DFT results

GLLB-SC predicts that AlIn₅N₆ (Cm) (under 10 GPa) has a calculated band-gap energy of 1.12 eV. HSE06@PBE gives Ga2SeS (P-3m1) a calculated band-gap energy of 1.99 eV.